DFT results

With MACE-MPA-0 (machine-learned potential), we obtain for BaRh₂Sn (R3̄m, No. 166) (remark: without LO-TO splitting) a top zone-centre optical mode of 178 cm⁻¹.
Calculations on K₂GeH₆ (P3̄m1, No. 164) (with the lattice vectors of K₂SiH₆) with GGA-PBEsol (remark: without LO-TO splitting) yield a top zone-centre optical mode of 1656 cm⁻¹.
Calculations on M'-type gadolinium tantalate with PET-OMat-S (machine-learned potential) (remark: without LO-TO splitting) yield a top zone-centre optical mode of 780 cm⁻¹.
Calculations on PbZn₃Se₂Te₂ (R3m, No. 160) with GGA-PBEsol (remark: without LO-TO splitting) yield a top zone-centre optical mode of 202 cm⁻¹.
Calculations on Cr3Ge (Pm-3n) (-1.5% biaxial strain in the (111) plane) with r²SCAN (remark: without LO-TO splitting) yield a top zone-centre optical mode of 343 cm⁻¹.
Calculations on Ga₂Al₅P₄Bi₃ (R3m, No. 160) with PET-MAD-S 1.6 (machine-learned potential) (remark: without LO-TO splitting) yield a top zone-centre optical mode of 445 cm⁻¹.
Calculations on In2Al5Sb7 (R3m) (on the lattice of In2Ga5Sb7) with r²SCAN (remark: without LO-TO splitting) yield a top zone-centre optical mode of 331 cm⁻¹.
With GGA-PBEsol, we obtain for Al₃B₂P₃As₂ (R3m, No. 160) (remark: without LO-TO splitting) a top zone-centre optical mode of 734 cm⁻¹.
Calculations on CaGe₂O₅ (P1̄, No. 2) (-1% (100) biaxial strain) with rigid-ion Morse (force field) (remark: without LO-TO splitting) yield a top zone-centre optical mode of 958 cm⁻¹.
Calculations on MgIn₂Te₄ (magnesium indium telluride) (I4/m, No. 87) with r²SCAN (remark: without LO-TO splitting) yield a top zone-centre optical mode of 217 cm⁻¹.
Calculations on RhZnSn (F4̄3m, No. 216) with HSE (remark: without LO-TO splitting) yield a top zone-centre optical mode of 189 cm⁻¹.
With GGA-PBEsol, we obtain for La₂FeZnO₆ (R3̄, No. 148) (remark: without LO-TO splitting) a top zone-centre optical mode of 682 cm⁻¹.